DFT results

Calculations on rock-salt MgO with 8 Sr for Mg in 16 formula units (one quasi-random cell, stress-free, space group P1, pseudocubic axes a ≤ b ≤ c, single domain at 0 K and fixed strain) with r2SCAN+rVV10 with PBEsol's Born charges and ε∞ (remark: this method missed its lab check; r2SCAN+rVV10 misses the rise in permittivity seen in real (Be,Mg)O films) yield a static relative permittivity εr (lowest principal value) of 11.9, an intermediate principal static dielectric constant of 13.5 and a largest principal zero-frequency dielectric constant of 15.3.
Calculations on perovskite-type SrTiO3 incorporating 1 Ga on the Ti sublattice and 1 H in the interstices per 4 formula units (minimum-energy configuration among those sampled, fully optimized, Pm symmetry, a ≤ b ≤ c in pseudocubic notation, monodomain, clamped-cell response at 0 K) with r2SCAN+rVV10 with PBEsol's Born charges and ε∞ (remark: this method missed its lab check; functionals disagree over twofold along one direction; the cell is polar, so this may be a frozen ferroelectric's response; omits the quantum motion that keeps real SrTiO3 non-polar) yield a static relative permittivity εr (lowest principal value) of 59.5, an intermediate principal static dielectric constant of 79.3 and a largest principal zero-frequency dielectric constant of 208.
Calculations on Sr2ZrO4 (Ruddlesden-Popper) ((001) film at -2% biaxial strain, space group Pbca, the ideal Ruddlesden-Popper cell's axes a ≤ b, single domain at 0 K and fixed strain) with r2SCAN+rVV10 with PBEsol's Born charges and ε∞ (remark: not checked against measurements) yield a static relative permittivity εr (lowest principal value) of 14.5, an intermediate principal static dielectric constant of 24.1 and a largest principal zero-frequency dielectric constant of 36.0.
With r2SCAN+rVV10 with PBEsol's Born charges and ε∞, we obtain for La/Al co-doped SrTiO3 perovskite (1 La replacing Sr and 1 Al replacing Ti per 4 f.u.) (lowest arrangement found, (111) film at +2% biaxial strain, space group P1, pseudocubic axes a ≤ b ≤ c, single domain at 0 K and fixed strain) (remark: this method missed its lab check; functionals disagree on how polar it is; for one orientation of the dopants; the cell is polar, so this may be a frozen ferroelectric's response; omits the quantum motion that keeps real SrTiO3 non-polar) a static relative permittivity εr (lowest principal value) of 89.4, an intermediate principal static dielectric constant of 106 and a largest principal zero-frequency dielectric constant of 167.
Calculations on a (111)-stacked superlattice of perovskite-structured SrTiO3 and LaAlO3 (3 and 1 cation planes in turn, stress-free, space group P1, pseudocubic axes a ≤ b ≤ c, single domain at 0 K and fixed strain) with DFT (PBEsol) (remark: the same calculation in r2SCAN+rVV10 missed its lab check; a very soft mode makes the permittivity uncertain normal to the layers; the cell is polar, so this may be a frozen ferroelectric's response; omits the quantum motion that keeps real SrTiO3 non-polar) yield a static relative permittivity εr (lowest principal value) of 64.9, an intermediate principal static dielectric constant of 69.9 and a largest principal zero-frequency dielectric constant of 82.6.
With DFT (LDA), we obtain for SrTiO3 (perovskite) ((111) film at +3% biaxial strain, space group Cc, pseudocubic axes a ≤ b ≤ c, single domain at 0 K and fixed strain) (remark: the same calculation in r2SCAN+rVV10 missed its lab check; the cell is polar, so this may be a frozen ferroelectric's response; omits the quantum motion that keeps real SrTiO3 non-polar) a static relative permittivity εr (lowest principal value) of 77.4, an intermediate principal static dielectric constant of 102 and a largest principal zero-frequency dielectric constant of 310.
With r2SCAN+rVV10 with PBEsol's Born charges and ε∞, we obtain for a (111)-stacked superlattice of perovskite-structured SrTiO3 and BaTiO3 (period of 1 + 3 cation planes, relaxed to zero stress, R3m, pseudocubic frame with a ≤ b ≤ c, mechanically clamped single-domain response at 0 K) (remark: this method missed its lab check; functionals disagree over twofold along one direction; the cell is polar, so this may be a frozen ferroelectric's response; omits the quantum motion that keeps real SrTiO3 non-polar) a static relative permittivity εr (lowest principal value) of 40.1, an intermediate principal static dielectric constant of 86.7 and a largest principal zero-frequency dielectric constant of 87.1.
Calculations on a TiO2/ZrO2 superlattice (anatase structure, (001) orientation) (2 and 2 cation planes in turn, stress-free, space group P21/m, the ideal anatase cell's axes a ≤ b, single domain at 0 K and fixed strain) with DFT (PBEsol) (remark: the same calculation in r2SCAN+rVV10 missed its lab check) yield a static relative permittivity εr (lowest principal value) of 13.2, an intermediate principal static dielectric constant of 28.7 and a largest principal zero-frequency dielectric constant of 43.7.
With DFT (PBEsol), we obtain for rutile-structured TiO2 with Ti-site co-substitution of 1 Sc and 1 Ta per 16-f.u. supercell (lowest arrangement found, stress-free, space group Fmm2, the ideal rutile cell's axes a ≤ b, single domain at 0 K and fixed strain) (remark: the same calculation in r2SCAN+rVV10 missed its lab check; a very soft mode makes the permittivity uncertain along one axis; functionals disagree over twofold along one direction; functionals disagree on how polar it is; the cell is polar, so this may be a frozen ferroelectric's response; undoped rutile TiO2 comes out much too soft) a static relative permittivity εr (lowest principal value) of 248, an intermediate principal static dielectric constant of 392 and a largest principal zero-frequency dielectric constant of 1020.
With r2SCAN+rVV10 with PBEsol's Born charges and ε∞, we obtain for a (110)-stacked superlattice of MgO and BeO, both in the sodium chloride structure (5 and 1 cation planes in turn, stress-free, space group Pm, pseudocubic axes a ≤ b, single domain at 0 K and fixed strain) (remark: not checked against measurements; r2SCAN+rVV10 misses the rise in permittivity seen in real (Be,Mg)O films) a static relative permittivity εr (lowest principal value) of 8.68, an intermediate principal static dielectric constant of 9.06 and a largest principal zero-frequency dielectric constant of 10.1.
Calculations on rutile-phase TiO2 containing 2 Y in place of Ti and 1 vacant O site per 8 formula units (lowest arrangement found, (110) film clamped to the lattice of SnO2, space group Imm2, the ideal rutile cell's axes a ≤ b, single domain at 0 K and fixed strain) with r2SCAN+rVV10 with PBEsol's Born charges and ε∞ (remark: this method missed its lab check; for one orientation of the dopants; undoped rutile TiO2 comes out much too soft) yield a static relative permittivity εr (lowest principal value) of 13.8, an intermediate principal static dielectric constant of 55.2 and a largest principal zero-frequency dielectric constant of 61.5.
With DFT (LDA), we obtain for SrHfO3 (perovskite) ((001)-oriented film under +3% biaxial strain, Pnma phase, pseudocubic axes with a ≤ b, single domain, constant strain, T = 0 K) (remark: not checked against measurements) a static relative permittivity εr (lowest principal value) of 25.5, an intermediate principal static dielectric constant of 38.3 and a largest principal zero-frequency dielectric constant of 63.0.
With DFT (PBEsol), we obtain for rutile-phase TiO2 containing 2 Al in place of Ti and 1 vacant O site per 24 formula units (T = 0 K, single domain, strain fixed at the zero-stress geometry, most favorable configuration found, SG Cm, ideal rutile cell axes, a ≤ b) (remark: the same calculation in r2SCAN+rVV10 missed its lab check; a very soft mode makes the permittivity uncertain along one axis; functionals disagree over twofold along one direction; functionals disagree on whether it's polar; the cell is polar, so this may be a frozen ferroelectric's response; undoped rutile TiO2 comes out much too soft) a static relative permittivity εr (lowest principal value) of 159, an intermediate principal static dielectric constant of 185 and a largest principal zero-frequency dielectric constant of 1310.
With DFT (PBEsol), we obtain for perovskite NaTaO3 ((001) film at +3% biaxial strain, space group Cc, pseudocubic axes a ≤ b, single domain at 0 K and fixed strain) (remark: the same calculation in r2SCAN+rVV10 missed its lab check; a very soft mode makes the permittivity uncertain normal to the film; the cell is polar, so this may be a frozen ferroelectric's response; the soft mode is very sensitive to the pseudopotentials) a static relative permittivity εr (lowest principal value) of 40.8, an intermediate principal static dielectric constant of 62.3 and a largest principal zero-frequency dielectric constant of 84.7.
Calculations on BaZrO3 (perovskite) ((001) film at +3% biaxial strain, space group Ima2, pseudocubic axes a ≤ b, single domain at 0 K and fixed strain) with r2SCAN+rVV10 with PBEsol's Born charges and ε∞ (remark: not checked against measurements; functionals disagree on how polar it is; the cell is polar, so this may be a frozen ferroelectric's response; its symmetry isn't settled) yield a static relative permittivity εr (lowest principal value) of 37.2, an intermediate principal static dielectric constant of 285 and a largest principal zero-frequency dielectric constant of 910.
With DFT (PBEsol), we obtain for perovskite SrSnO3 ((001) film at +3% biaxial strain, space group Pnma, pseudocubic axes a ≤ b, single domain at 0 K and fixed strain) (remark: not checked against measurements) a static relative permittivity εr (lowest principal value) of 17.0, an intermediate principal static dielectric constant of 19.0 and a largest principal zero-frequency dielectric constant of 23.2.